Crystal; Space group; Functional; ΔHf [eV per atom]
Mg₂Zn₃O₅; Imm2; SevenNet-l3i5 (machine-learned potential); -1.91